DFT results

Crystal, Space group, Functional, Calculated band gap Eg [eV]
PdInAgCu, P4mm, HSE06, 0.00
BaSrPd2Ga2, P-3m1, HSE06, 0.00